| formula | symmetry | case | theory | remark | result |
|---|---|---|---|---|---|
| interstitial Si near the interface of HfO2/SiO2 on Si(001) | - | 1.3 Å into the amorphous HfO2 from interface 2, the first interface of SiO2 with HfO2, bonded to 1 Hf + 3 O at charge +2, bonded to 3 O + 1 Si at charge 0 | TASK | one site in one model; includes a wider rearrangement of the stack; its depth differs with its charge; the same calculation in HSE06 missed its lab check | defect level (+2/+1) above EV of silicon 0.73 eV; defect level (+1/0) above EV of silicon 0.73 eV |
| shorted metal-ferroelectric-metal structure of Pca2_1 Hf0.5Zr0.5O2(001) with O-terminated RuO2(100) as top and bottom electrodes | - | 8 cation planes thick, ordered alloy, rutile RuO2 strained to fit the film, abrupt single-domain model, polarization counted from cubic fluorite, with 1/2 H added for each outermost cation at its top interface, polarized away from the top interface | r2SCAN+rVV10 | not checked against measurements; sensitive to spin | electric displacement at the centre of the film 39.0 μC/cm² |
| MgZnO2 (magnesium zinc oxide) | Pmc21, No. 26 | point defect Ta_Zn, an ordered alloy, with the pure elements as reservoirs | r2SCAN with HSE06 band edges | a lower state may be missing; an unsure finite-size correction; not checked against measurements | energy of defect formation with the Fermi level at the gap centre -3.15 eV; most stable charge state with the Fermi level at midgap 3 e |
| CH3CCHCCH2* → CH3CCHCCH* + H* on the Al-terminated NiAl(100) surface | - | - | rev-vdW-DF2 | this method missed its lab check | barrier height from the adsorbed reactant to the transition state 1.06 eV |
| a-In–Ga–Zn–O with cation ratio In:Ga:Zn = 10:1:1 | - | In atom (bonded to 5 O; 3.79 Å from the defect) at an O vacancy with one H 2.1 Å away (charge -1; as H on metal; the missing O was bonded to 3 In and 1 Zn; the metals nearest to the vacant site are In at 1.6 Å, In at 1.8 Å, Zn at 2.4 Å, In at 2.8 Å and In at 3.5 Å) | LAK on r2SCAN geometries | such values missed their lab check, which had only other elements; a learned potential made the glass; it may ionize in a larger cell; metals trap two of the electrons, and in HSE06 such forms are almost never as stable as charge +1 | nuclear quadrupole interaction constant C_Q(¹¹⁵In) -355 MHz |
| breakdown of CC(CF3)O already adsorbed on rhodium (100) into CF3CO* and adsorbed C | - | - | rev-vdW-DF2 | - | dTS(C–C) of the breaking bond 1.85 Å; transition-state imaginary-mode wavenumber with immobile slab atoms, sign dropped 508 cm⁻¹; Bader charge on the adsorbate in the transition state (net) -0.85 e; E_ZPE(TS) − E_ZPE(IS) -0.05 eV |
| Ge4Se3S | P-1 | interstitial Ag, an ordered alloy | r2SCAN+rVV10 | - | distance between Ag and its nearest neighbor Ge in the +1 charge state 2.44 Å; distance between Ag and its nearest neighbor S in the -1 charge state 2.47 Å |
| O vacancy in the vicinity of the a-HfO2/a-La2O3 interface | - | 0.5 Å into the amorphous La2O3 from interface 1, total charge 0, reaction: the O vacancy + H2 → 2 H on its cations | DFT-r2SCAN | one path at one site in one model; the start was held apart, and is no minimum; the H2 is bound to the site; not checked against measurements | reaction energy -2.39 eV |
| amorphous GaZnO_x (Ga/Zn = 1/1) | - | O atom (neighbours Ga at 1.79 Å (which has 4 O), Ga at 1.80 Å (4 O)), defect-free, quenched sample 8, rearranged to a lower form, 1 eV broadening, energy scale calibrated to ZnO's measured peak | LAK with a full core hole on r2SCAN geometries | such values missed their lab check; a learned potential made the glass | oxygen K-edge absorption peak energy (5th of 6 peaks) 545.0 eV; oxygen K-edge absorption peak energy (6th of 6 peaks) 547.4 eV |
| monoclinic HfO2 | P21/c | S on O's site next to W on Hf's site, in its lowest form at each charge | DD-r2SCAN | the supercell may bias an open shell's anisotropy; not checked against measurements | lowest of the three principal elastic dipole components, charge +1, Fermi level pinned to the VBM (positive = lattice dilation) 5.3 eV; elastic dipole tensor, middle principal component, q = +1, EF at VBM, positive if the defect expands the lattice 12.3 eV; largest principal elastic dipole component, q = +1, Fermi level referenced to and set at the VBM (positive sign for lattice dilation) 22.6 eV |
| a-In–Ga–Zn–O with cation ratio In:Ga:Zn = 5:1:6 | - | Ga atom (bonded to 4 O; 2.62 Å from the defect) at interstitial H (charge -1; as a hydroxyl; nearest metals Zn at 2.5 Å, Zn at 2.6 Å, Ga at 2.6 Å, Zn at 2.7 Å and Zn at 3.0 Å) | DFT-r2SCAN | such values missed their lab check; a learned potential made the glass; it may ionize in a larger cell; metals trap two of the electrons, and in HSE06 such forms are almost never as stable as charge +1; includes a lasting rearrangement of the glass | ⁷¹Ga quadrupole coupling constant (C_Q) 20.9 MHz; electric-field-gradient (EFG) asymmetry η 0.11 |
| Zn on Mo's site in amorphous Mo2C | - | mean over sites | DFT-r2SCAN | a learned potential made the glass | net atomic charge of Zn from Bader analysis 0.08 e; Bader volume of Zn 12.3 Å^3; atomic magnetic moment of Zn 0 Bohr magnetons; dNN of Zn 2.25 Å |
| Sb on Ti's site in amorphous Ru50Ti50 | - | mean over sites | RPBE on r2SCAN geometries | not checked against measurements; a learned potential made the glass; only 1 site gave a value | substitution energy with bulk Sb and bulk Ti as reference states 0.64 eV |
| single Hf atom adsorbed at a close-packed step of Pt(100) | - | - | RPBE | the adatom is metastable, as it's lower once it enters or rearranges the surface | relative energy of the lower-edge step site (terrace = 0) -0.425 eV |
| a Ga vacancy near the interface of HfO2 on GaN(0001) | - | 0.9 Å into the GaN from interface 1, the Ga face, (0001), of GaN against HfO2, at a site bonded to 3 N + 1 O | TASK | one site in one model; the same calculation in HSE06 missed its lab check | effective correlation energy U_eff at charge state -2 0.47 eV |
| β-Si3N4 | P63/m, No. 176 | point defect Re_Si, charge +2, spin 1/2, about Cs symmetry, nucleus: Si with 4 N at 1.71 to 1.79 Å, 3.17 Å from the atom with the most spin | PBEsol on HSE06 geometries | - | integrated spin magnetization in the atom's Voronoi volume 0.008 electrons |